First-principles data

the reaction Hf(MeCp)2(CH3)* → Hf(MeCp)2* + CH3* on Hf/N-terminated HfN(100) / harmonic transition-state theory on rev-vdW-DF2 (remark: this method missed its lab check on barriers) / log10 k_fwd (s⁻¹) at 200 °C: 7.2 / log10 k_fwd (s⁻¹) at 300 °C: 8.3 / log10 k_fwd (s⁻¹) at 400 °C: 9.0 / 300 °C reverse rate constant per site at unit coverages, log10(k/s⁻¹): 5.8
reaction Mo(CH2CHCH2)Cp(CO)2* → Mo(CH2CHCH)Cp(CO)2* + H* on Mo(110) precovered with 9.1 CO per nm², 1.75 nm² cell / harmonic transition-state theory on optB88-vdW//rev-vdW-DF2 (remark: the same calculation in rev-vdW-DF2 missed its lab check on clean surfaces' barriers; may be too fast, as any rise to the separated fragments isn't counted) / log10 k_fwd (s⁻¹) at 200 °C: 9.0 / log10 k_fwd (s⁻¹) at 300 °C: 9.8 / log10 k_fwd (s⁻¹) at 400 °C: 10.4